Calculated properties

A (100)-oriented surface of LaPd2Ge2 [I4/mmm, no. 139] (4.3-Å-thick slab) was studied in PET-OMat-S (machine-learned potential), where its surface energy equals 0.98 J/m².